Calculated properties

Ti6InAl5 in Immm by r2SCAN -> net magnetization 0.0 Bohr magnetons per atom
Br3Ce2N in No. 88 by r²SCAN+U -> net magnetization 0.0 Bohr magnetons per atom